PdBrCl (space group No. 13), 2 + 2 superlattice
functional: rev-vdW-DF2
ρ: 4.814 g/cm³
mean nearest-neighbour distance: 2.394 Å
unit cell dimension a: 12.44 Å
b: 3.882 Å
lattice parameter c: 6.480 Å
β angle of the conventional unit cell: 101.9 °

Al2AsPS4Se4 (space group P-4), 2 + 2 superlattice
functional: PBE+D3(BJ)
hole effective mass mh* harmonically averaged over directions: 0.898 m_e

Al2GaInO6 (space group No. 8), 1 + 1 superlattice
functional: DFT-PBEsol
average distance d_avg from Ga to the 4 nearest atoms: 1.843 Å
average distance d_avg from In to the 4 nearest atoms: 2.119 Å

ZnHgSeTe (space group No. 25)
functional: DFT-PBE
unit cell dimension a: 4.355 Å
b: 4.409 Å
lattice parameter c: 6.243 Å
ρ: 6.545 g/cm³
mean nearest-neighbour distance: 2.621 Å
average distance d_avg from Zn to the 4 nearest atoms: 2.606 Å

TaNbW2C2N2 (space group Pmm2), 1 + 1 superlattice
functional: DFT-r2SCAN
ΔHf: -0.76 eV per atom

InB2P2As (space group I-4m2)
functional: DFT-r2SCAN
calculated electronic band gap: 0.20 eV

Fe2Ru2NbTaSc2 (space group No. 28), 2 + 2 superlattice
functional: SevenNet-l3i5 (machine-learned potential)
arithmetic mean of the Voigt and Reuss shear moduli: 42.30 GPa
E_VRH: 115.6 GPa

bismuth selenide, nanosheet, two layers, turned 180°, Se over Se
functional: PBE+D3(BJ)
unit cell dimension a: 4.115 Å
mean nearest-neighbour distance: 2.898 Å
distance between the outermost atomic planes: 17.62 Å
interlayer separation d (center to center): 10.58 Å